CuRu2(P2O7)2 (space group P-1)
functional: r2SCAN
24 component of the elastic stiffness tensor in Voigt notation: 28.2 GPa
25 component of the elastic stiffness tensor in Voigt notation: 25.6 GPa
26 component of the elastic stiffness tensor in Voigt notation: -11.3 GPa
34 component of the elastic stiffness tensor in Voigt notation: 5.7 GPa
35 component of the elastic stiffness tensor in Voigt notation: -5.6 GPa
36 component of the elastic stiffness tensor in Voigt notation: -26.6 GPa

BaNiRhAs2 (space group I-4m2)
functional: r2SCAN
11 component of the elastic stiffness tensor in Voigt notation: 123 GPa
12 component of the elastic stiffness tensor in Voigt notation: 27.0 GPa
13 component of the elastic stiffness tensor in Voigt notation: 60.2 GPa
33 component of the elastic stiffness tensor in Voigt notation: 92.9 GPa
44 component of the elastic stiffness tensor in Voigt notation: 30.3 GPa
66 component of the elastic stiffness tensor in Voigt notation: 8.6 GPa